Simulation summary

- Ga vacancy plus added H near the amorphous HfO2/amorphous InGa3Zn2O8 interface, at a depth of 3.0 Å in amorphous InGa3Zn2O8 from interface 1: HSE06 (remark: one site in one model; includes a wider rearrangement of the stack; not checked against measurements) binding energy (positive if bound) relative to interstitial H 4.9 Å into the amorphous InGa3Zn2O8 (Fermi level at the CBM of amorphous InGa3Zn2O8) 0.67 eV
- pair of neutral K and La atoms in vacuum, lowest state identified, spin-unrestricted SCF: scalar-relativistic r2SCAN expectation value of S² (2 Å apart) 2.03, expectation value of S² (2.2 Å apart) 2.04, expectation value of S² (2.4 Å apart) 2.07, expectation value of S² (2.6 Å apart) 2.14, expectation value of S² (2.8 Å apart) 2.22, expectation value of S² (3 Å apart) 2.27
- amorphous InGaZnO4 surface at a coverage of 6.9 OH per nm², surface Zn atom (bonded to 4 O; 0.8 Å below the adsorbate-free surface's top heavy atom) beside intact adsorbed MgCp2, adsorption density 0.86 nm⁻²: PBEsol ΔSCF on r2SCAN+rVV10 geometries (remark: its lab check passed, but had no case like this; one small patch, and a learned potential made the glass; the surface is metastable, as it has a lower form; partly dissociated, with a bond stretched by over 18%; a bond of the surface opens) core-level Zn 2p3/2 binding-energy shift (relative to the substrate's own line) 0.34 eV
- amorphous SiO2 with a methylated surface, used as a model of SiOCH, having 2.8 Si-CH3 and 1.4 OH per square nanometer, full inhibitor layer of phenol (bound by phenol → C6H5O* + H*, opening a bond of the surface), lateral cell area 1.45 nm², 3.4 molecules per square nanometre: rev-vdW-DF2//r2SCAN+rVV10 (remark: r2SCAN+rVV10 missed its lab check on layers' densities and losses; one patch of a glass that a learned potential made; the slab may have a lower form; this layer may not form) mean reaction energy per molecule -0.75 eV
- the gas-phase ligand exchange WF6 + Al(N(CH3)2)3 → W(N(CH3)2)F5 + Al(N(CH3)2)2F: ωB97X-D3(BJ) transition-state entropy at 298 K and 1 bar (relative to the separated reactants, singlet path, step 1 of 2) -164.9 J/(mol K), zero-point contribution to the transition-state enthalpy (relative to the separated reactants, singlet path, step 1 of 2) 3.0 kJ/mol
- Ru thermal ALD on Ru(0001) with Ru(TMM)(CO)3 as precursor and O2 then H2 as co-reactants, doses: 10 Pa for 2 s then 100 Pa for 10 s then 100 Pa for 10 s, with 5 s purges, tmm: trimethylenemethane: a mean-field microkinetic model on optB88-vdW//rev-vdW-DF2 (worse than guessing on published processes) (remark: this model missed its lab check; the model has no sink for the precursor's carbon, so any that stays limits growth; no sign that the precursor is stable) highest temperature of the ALD window (scanned from 50 to 400 °C) 325 °C
- clean (100) surface of TiN, reaction Hf(NEtMe)4 → Hf(NEtMe)3* + NEtMe* (dissociative adsorption), cell cross-section 1.16 nm² parallel to the surface: r2SCAN+rVV10 (remark: crowded by its periodic images) zero-point correction to the transition-state energy (relative to the separated reactants) -0.02 eV
- the reactant complex of the gas-phase reaction MoOCl4 + HOSiH2OSiH2OH → MoO(OSiH2OSiH2OH)Cl3 + HCl, singlet; path: proton relay through the neighboring OH; second reactant: a molecular model of a pair of neighbouring silanols; surface modeled: silica: ωB97M-V//ωB97X-D3(BJ) (remark: not checked against measurements) enthalpy at 298 K relative to the separated reactants -69.2 kJ/mol